According to DFT (LDA), tetragonal Pd$_8$Mn in I4/mmm, tetragonal (spin polarization neglected) (remark: doubtful: it includes the strain energy of another functional's geometry) has an energy difference ΔE with respect to the ferromagnetically initialised state of 1037 meV per Mn atom.
According to DFT-PBEsol, Cd3MnTe4 in R3m (no spin) has an energy difference ΔE with respect to the ferromagnetically initialised state of 1799 meV per Mn atom.
According to MS-PBEl, tetragonal Mn$_2$Pd$_3$Al in P4mm, tetragonal (spins antiparallel between neighbouring (101) planes) (remark: doubtful: it includes the strain energy of another functional's geometry) has an energy difference ΔE with respect to the ferromagnetically initialised state of -149.9 meV per Mn atom.
At the optB88-vdW level, tetragonal LaMnNP in P4/nmm, tetragonal (spin polarization neglected) (remark: doubtful: it includes the strain energy of another functional's geometry) shows an energy difference ΔE with respect to the ferromagnetically initialised state of 54.07 meV per Mn atom.